{"compound": "diamond cubic Si", "space_group": "Fd-3m", "system": "C on Si's site next to N on Si's site, in its lowest form at each charge", "method": "r²SCAN", "relaxation volume ΔV_rel of the 0 charge state [Å3]": -35.6, "slope of the defect formation energy versus biaxial strain in the (001) plane (tensile positive) for charge state 0 [meV/%]": 272, "lowest slope of formation energy vs. tensile strain among defect orientations, uniaxial stress along [110], charge 0 [meV/%]": 34, "maximum ∂E_form/∂ε over orientations, uniaxial tension along [110] with lateral relaxation, charge state 0 [meV/%]": 222}
{"compound": "gaseous HSCH2CH2SH⁻", "system": "doublet, in loosely held pieces, anion of: 1,2-ethanedithiol", "method": "ωB97X-D3(BJ)", "remark": "the ion is at best metastable", "zero point energy (ZPE) [eV]": 1.859}
{"compound": "cubic-derived (Fm-3m) ZrO₂ (111) film with 5 layers of metal ions and vacuum on both sides", "system": "bare, held to its symmetry", "method": "r2SCAN+rVV10", "remark": "not checked against measurements; keeps its phase only while its symmetry is held", "average metal–oxygen bond distance for surface O bonded to 3 cations [Å]": 2.22, "average Bader charge of surface O_3c [e]": -1.35, "average metal–oxygen bond distance for surface O bonded to 4 cations [Å]": 2.19, "average Bader charge of surface O_4c [e]": -1.35}
{"compound": "gas-phase insertion reaction of SiH₂ with YCl₃ giving Y(SiH₂Cl)Cl₂", "method": "collision theory for hard spheres 5 Å across", "remark": "not checked against measurements; no saddle was found, and the real rate may be far lower; may be far slower at low pressure", "decadic logarithm of an upper limit on the reaction rate constant in cm³ per molecule per second at 100 °C in the high-pressure limit": -9.4, "decadic logarithm of an upper limit on the reaction rate constant in cm³ per molecule per second at 200 °C in the high-pressure limit": -9.3, "decadic logarithm of an upper limit on the reaction rate constant in cm³ per molecule per second at 300 °C in the high-pressure limit": -9.3, "decadic logarithm of an upper limit on the reaction rate constant in cm³ per molecule per second at 400 °C in the high-pressure limit": -9.2}
{"compound": "HfO₂(1̄11) (monoclinic, clean surface)", "system": "Cl atom (bonded to Hf) of intact adsorbed HfCl4, coverage 0.76 per nm²", "method": "HSE06 ΔSCF on r2SCAN+rVV10 geometries", "remark": "not checked against measurements; partly dissociated, with a bond stretched by over 18%", "Cl 2p3/2 binding energy minus that of Cl bonded to Hf in gaseous HfCl₄ [eV]": -2.32}
{"compound": "amorphous In-Zn oxide (In:Zn = 5:1)", "system": "Zn atom (bonded to 4 O; 3.19 Å from the defect) at an O vacancy holding two H (charge +2; as one H on metal and a hydroxyl; the missing O was bonded to 4 In and 1 Zn; nearest metals Zn at 2.0 Å, In at 2.3 Å, In at 2.6 Å, In at 2.7 Å and In at 2.8 Å)", "method": "LAK on r2SCAN geometries", "remark": "such values missed their lab check; a learned potential made the glass", "⁶⁷Zn quadrupole coupling C_Q (eQV_zz/h) [MHz]": -22.8}
{"compound": "interstitial H in amorphous In-Ga-Zn oxide (In:Ga:Zn = 3:2:1)", "system": "mean over sites", "method": "DD-PBE0", "remark": "a learned potential made the glass; leaves out levels buried in the valence band, so may be too shallow", "filled Kohn-Sham level of H relative to the conduction band minimum, charge -1 [eV]": -2.76}
{"compound": "unsupported (110) nanosheet comprising 6 cationic layers of t-Hf₀.₅Zr₀.₅O₂ (P42/nmc)", "system": "indexed on a 3.6 × 3.6 × 5.2 Å cell, Hf and Zr in alternate planes, with 1 HCl taken up on each face per 26 Å² cell", "method": "r2SCAN on r2SCAN+rVV10 geometries", "remark": "not checked against measurements; it may have no barrier to the lower form; sensitive to the arrangement of H; only metastable", "absolute difference in E_vac between the top and bottom surfaces [eV]": 0.01}
{"compound": "intermetallic RhAl", "space_group": "Pm3̄m, cubic", "system": "atomic site-swapping disorder, long-range order parameter 0.91, where 1 is ordered and 0 random", "method": "LDA on PBEsol geometries", "electronic density of states at the Fermi energy, N(EF) [states/(eV atom)]": 0.35, "per-atom energy increase over the pristine crystal [eV per atom]": 0.120}
{"compound": "the aqueous cleavage of the Si-N bond of Si(NH2)2F-NHSiH3 (a cluster model of silicon nitride) by acid hydrolysis with H3O⁺", "system": "6 further explicit waters, etchant at 1 mol/L, associative path", "method": "r2SCAN-D4/SMD//B3LYP-D4", "remark": "this method missed its lab check; the change with temperature is unreliable; probably overstates the barrier, as another protonated group would leave first; ωB97M-V's Si-N barriers are far below those from measured etch rates", "common logarithm of the transition-state theory (TST) rate per bond per second in 1 molar etchant at 80 °C": 9.1, "common logarithm of the transition-state theory (TST) rate per bond per second in 1 molar etchant at 160 °C": 8.4}
{"compound": "fluorinated β-Ga₂O₃(010) with 11.6 F/nm²", "system": "reaction Ga* + 3 F* + NMe3(g) → Ga vacancy + GaF3(NMe3)(g) at a top Ga atom (originally bonded to 3 F and 2 O), 1.37 nm² cell", "method": "HSE06-D3(BJ)//r2SCAN+rVV10", "remark": "not checked against measurements; the surface is metastable, as it has a lower form", "ΔE_overall per atom removed [eV]": 2.47}
{"compound": "one H-for-Si substitution 3.1 Å deep in C54-type TiSi₂(111) with Si termination", "system": "axes a < b < c, H sits at the side of the vacancy, whose formation is included", "method": "BEEF-vdW on rescaled rev-vdW-DF2 geometries", "remark": "the same calculation in rev-vdW-DF2 missed its lab check on pure metals; the clean surface is partly reconstructed", "substitution energy (H taken from gaseous ½ H2, Si returned to solid Si) [eV]": 1.66, "segregation energy relative to the equivalent site 4.4 Å below the surface (negative if this site is favored) [eV]": -0.44}